First-principles data

LiSi2C4 in Amm2, no. 38, constrained to the LiGe2C4 lattice / PBE / mean distance to the nearest neighbour 1.728 Å / mean distance from the Si site to its 4 nearest neighbours 2.251 Å
PtSe2, atomically thin sheet, ε_yy = +2.4%, other strain components zero, y in-plane and ⊥ shortest lattice vector / PBEsol / mean distance to the nearest neighbour 2.504 Å / height between the outermost atoms 2.542 Å / shortest distance from Pt to its first shell of neighbours 2.504 Å / longest distance from Pt to its first shell of neighbours 2.517 Å
ZrMoSi4 in P2, no. 3, uniaxially strained by +1.6% along [001], zero transverse strain / PBE / mean distance to the nearest neighbour 2.584 Å / shortest distance from Zr to its first shell of neighbours 2.654 Å / longest distance from Zr to its first shell of neighbours 3.362 Å
LuCd in Pm-3m, no. 221, constrained to the SmCd lattice / PBEsol / mean distance to the nearest neighbour 3.302 Å / mean distance from the Lu site to its 8 nearest neighbours 3.302 Å
Ti2SiGe3 in C2, no. 5, uniaxially strained by +1% along [001], zero transverse strain / r2SCAN / mean distance to the nearest neighbour 2.616 Å / shortest distance from Ge to its first shell of neighbours 2.617 Å / longest distance from Ge to its first shell of neighbours 2.882 Å
PbSiC2 in P3m1, no. 156, constrained to the SnSiC2 lattice / PBE / mean distance to the nearest neighbour 1.981 Å / mean distance from the Pb site to its 4 nearest neighbours 2.159 Å
Ga5AlSb6 in P3m1, no. 156, biaxially strained by +1.5% in the (11-20) plane, cell otherwise fixed / r2SCAN / mean distance to the nearest neighbour 2.680 Å / shortest distance from Ga to its first shell of neighbours 2.679 Å / longest distance from Ga to its first shell of neighbours 2.695 Å
Sn2GeSi in Pmm2, +1% biaxial strain in the (001) plane, other dimensions held / LDA / mean distance to the nearest neighbour 2.546 Å / shortest distance from Sn to its first shell of neighbours 2.592 Å / longest distance from Sn to its first shell of neighbours 2.751 Å
CaPt2 in Fd-3m, no. 227, constrained to the CaAl2 lattice / r2SCAN / mean distance to the nearest neighbour 2.986 Å / mean distance from the Pt site to its 6 nearest neighbours 2.824 Å
ScBi2GaO6 in R-3, no. 148, biaxially strained by -3% in the (0001) plane, cell otherwise fixed / PBEsol / mean distance to the nearest neighbour 2.037 Å / shortest distance from O to its first shell of neighbours 1.950 Å / longest distance from O to its first shell of neighbours 2.049 Å
Lu2Si2O7 in C2/m, no. 12, biaxially strained by +2% in the (010) plane, cell otherwise fixed / PBEsol / mean distance to the nearest neighbour 1.755 Å / shortest distance from Si to its first shell of neighbours 1.649 Å / longest distance from Si to its first shell of neighbours 1.654 Å
LiBeAs in P4/nmm, no. 129, uniaxially strained by +2% along [100], zero transverse strain / LDA / mean distance to the nearest neighbour 2.396 Å / shortest distance from As to its first shell of neighbours 2.294 Å / longest distance from As to its first shell of neighbours 2.323 Å
ZrSnS4, atomically thin sheet, in-plane ε_xx = ε_yy = +0.5% / PBEsol / mean distance to the nearest neighbour 2.550 Å / height between the outermost atoms 2.909 Å / shortest distance from Zr to its first shell of neighbours 2.547 Å / longest distance from Zr to its first shell of neighbours 2.610 Å
In4SSe5, atomically thin sheet / PBEsol / mean distance to the nearest neighbour 2.676 Å / height between the outermost atoms 6.329 Å / lattice constant a 3.906 Å / lattice constant b 6.773 Å / mean distance from the In site to its 6 nearest neighbours 2.758 Å
SnGe3Si2N8 in Pm, no. 6, (001) in-plane biaxial strain of +3.6% / r2SCAN (remark: doubtful: the cell may not be fully relaxed) / mean distance to the nearest neighbour 1.810 Å / shortest distance from Sn to its first shell of neighbours 1.950 Å / longest distance from Sn to its first shell of neighbours 2.009 Å
NbO2 in Pnma, no. 62, constrained to the VO2 lattice / PBEsol / mean distance to the nearest neighbour 1.871 Å / mean distance from the Nb site to its 5 nearest neighbours 1.986 Å